Fm-3m Au(111) on P43212 ZnP2(001) was studied in r2SCAN+rVV10 with HSE06 band edges (remark: this method failed a lab check: a barrier's change between two metals on one substrate), where its barrier height Φ_Bn equals 1.19 eV and its barrier height Φ_Bp equals 0.935 eV.

Within DFT-HSE06, KYC2O6 (C2/c) is found to have a calculated direct band gap of 6.19 eV and a calculated E_g (with SOC) of 6.19 eV.

Within r2SCAN+rVV10, F-43m CdS(111)A with a R-3 ZnGeO3(0001) overlayer is found to have an ideal work of separation of 1.04 J/m^2, a d_min (film–substrate) of 2.30 angstrom and an interfacial dipole of 0.0478 eV.

P3121 Se(10-10) deposited on I-42d CuGaS2(101) was studied in r2SCAN+rVV10 with HSE06 band edges, where its hole barrier from the film into the substrate equals 0.194 eV and its electron barrier from the substrate into the film equals -0.414 eV.

Ge/Si0.90625Sn0.09375 on Ge(110) was studied in HSE06+SOC, where its electron barrier from the first layer into the second layer equals -0.357 eV, its hole barrier from the first layer into the second layer equals 0.432 eV, its calculated bandgap of the first layer equals 0.716 eV and its calculated bandgap of the second layer equals 0.791 eV.

Within r2SCAN+rVV10, Imma BaAg2(011) on Pnma LaGaO3(100) (remark: this method failed a lab check: work of separation) is found to have an ideal work of separation of 1.18 J/m^2.

Im-3m Na(110) on Pnma Ni2Si(001) was studied in r2SCAN+rVV10, where its ideal work of separation equals 1.63 J/m^2, its d_min (film–substrate) equals 2.72 angstrom and its work function of the film minus that of the substrate equals -1.79 eV.

Hf2TiN2 (Immm) was studied in DFT-r2SCAN, where its formation enthalpy equals -1.52 eV/atom.

W0.5Mo0.5S2/MgAl2S4 bilayer was studied in r2SCAN+rVV10, where its interlayer binding energy equals 14.9 meV/Å², its vdW gap width equals 3.39 angstrom and its interfacial dipole equals 0.111 eV.

Cmcm Hf3AlN(001) deposited on F-43m CdS(110) was studied in r2SCAN+rVV10 with HSE06 band edges (remark: this method failed a lab check: a barrier's change between two metals on one substrate), where its barrier height Φ_Bn equals 0.0796 eV and its barrier height Φ_Bp equals 2.03 eV.

Within DFT-r2SCAN, ZnYGe (P63/mmc) is found to have a formation enthalpy of -0.78 eV/atom.

Pmc21 ScAlN2(010) [wurtzite (10-10)] with a Fm-3m PrH2(111) overlayer was studied in r2SCAN+rVV10, where its d_min (film–substrate) equals 2.03 angstrom and its interfacial dipole equals 0.930 eV.